Computed values

Q: What does r2SCAN give for rhombohedral La$_2$Co$_{15}$Cu$_2$ [R-3m]?
A: The average volume per atom is 13.4 Å³/atom.

Q: What does HSE06 give for tetragonal NaLaCr$_2$O$_8$ [I-4m2]?
A: The calculated minimum direct energy gap is 3.70 eV and the calculated E$_g$^SOC is 3.70 eV.